NbCrN2 (P-6m2, hexagonal) was studied in DFT (PBEsol), where its V/N equals 9.3 Å³ per atom.

Cu2NiTi3S8 (R-3m, rhombohedral) (+1.6% (0001) biaxial strain) was studied in CHGNet 0.3.0 (machine-learned potential), where its V/N equals 17.7 Å³ per atom.